First-principles data

Sr2PtO4 (strontium platinum oxide) [I41/acd] by r2SCAN => net moment 0.00 μB/atom
K16B8O21 [P1], (001) slab by r2SCAN (remark: may be polar) => surface energy 0.53 J/m2
Mn3O10Se3 [C2/m], (100) slab by r2SCAN => work function 4.70 eV
Tb4Zr2N5 (terbium zirconium nitride) [P-3m1], (0001) slab by r2SCAN => surface energy 1.09 J/m2